First-principles data

At the HSE06 level, ScYC (space group P2/m) ([010] axis strained uniaxially by +0.8%) shows a frequency of the lowest Γ-point optical mode (negative values denote imaginary frequencies) of 118.9 cm-1.

At the PBEsol level, InGaB2N4 (space group I-42m) shows a frequency of the lowest Γ-point optical mode (negative values denote imaginary frequencies) of 205.7 cm-1, a relative permittivity εr (electronic contribution, averaged over directions) of 6.333 and a direction-averaged n(0) of 2.517.

At the PBEsol level, Ca3ZnO4 (space group Cmmm) (-1.6% uniaxial strain along [001]) shows a frequency of the lowest Γ-point optical mode (negative values denote imaginary frequencies) of -69.36 cm-1, a relative permittivity εr (electronic contribution, averaged over directions) of 4.253 and a direction-averaged n(0) of 2.062.

According to PBEsol, Zn3AuMg2 (space group R-3m) has a frequency of the lowest Γ-point optical mode (negative values denote imaginary frequencies) of 50.06 cm-1, an ab-plane electron-phonon resistivity at 300 K of 9.780 micro-ohm cm, a ρph(300 K) along c of 9.072 micro-ohm cm, an e-ph coupling constant of 0.350 and an electron MFP at 300 K of 14.59 nm.